Calculated properties

| Compound | System | Functional | Remark | Chemical shift ΔE$_b$ of the bromine 3d5/2 binding energy relative to bromine bonded to tin in SnBr$_4$ vapour [eV] |
|---|---|---|---|---|
| OH-terminated amorphous SiO$_2$ (4.1 OH nm⁻²) | Br atom (in Br2Sn; bonded to Sn; one of 2 alike) of the adsorbed product of the step O-H* + O-SnBr3* → (O)2SnBr2* + HBr (earlier: SnBr4 binds at O-H and loses Br as HBr), surface coverage 0.69 nm⁻² | PBEsol ΔSCF on r²SCAN+rVV10 geometries | not checked against measurements; one small patch, and a learned potential made the glass; the surface is metastable, as it has a lower form; the product may have lower forms | -0.02 |